Calculated properties

1. Ca4Sb2S (I-42d): r²SCAN+rVV10 effective mass of electrons in the (001) plane 3.6 mₑ, conduction-band effective mass along c 0.39 mₑ
2. Pu2O2S (P-3m1): r²SCAN shifted to the HSE06 gap calculated absorption edge offset above E_g 0.00 eV, threshold energy for direct absorption of 10 per micrometer 2.30 eV, linear absorption coefficient (direct transitions, 589 nm) 0.00 per μm, photovoltaic efficiency limit of a 0.5 μm film from direct optical transitions 16.9 %
3. KNbOBr2Cl2 (C2): HSE06 hybrid DFT calculated E_g^dir 3.08 eV, calculated band gap including spin-orbit coupling 2.92 eV
4. HfVAl6 (P4/mmm): r2SCAN meta-GGA unscreened plasma frequency 2.76 eV, √⟨v_F²⟩ 4.24 ×10⁵ m/s, λ × ρ_0 29.4 ×10⁻¹⁶ Ω m², lowest plasma frequency ω_p 2.19 eV, max. plasma freq. 3.01 eV, best-axis ρλ 25.8 ×10⁻¹⁶ Ω m²
5. ErMo2SbO9 (C2/c): r2SCAN meta-GGA average atomic basin volume of erbium from Bader analysis 12.3 Å³, average atomic basin volume of molybdenum from Bader analysis 10.9 Å³, average atomic basin volume of antimony from Bader analysis 22.2 Å³, average atomic basin volume of oxygen from Bader analysis 15.8 Å³
6. BPI3Br3 (Pnma): r²SCAN+rVV10 principal EFG component V_zz at the B site -0.039 ×10²¹ V/m², B-site field-gradient asymmetry parameter 0.72, B NQCC (absolute value) 0.038 MHz, highest NQR transition frequency for B 0.021 MHz, principal EFG component V_zz at the P site -7.05 ×10²¹ V/m², P-site field-gradient asymmetry parameter 0.02
7. Ti4MnIr5 (P4/mmm): r2SCAN meta-GGA mean atomic volume 14.8 Å³/atom
8. CaHg4F12 (I4/mmm): r2SCAN meta-GGA ⟨q_Bader⟩(Ca) 1.71 e, ⟨q_Bader⟩(Hg) 1.52 e, ⟨q_Bader⟩(F) -0.65 e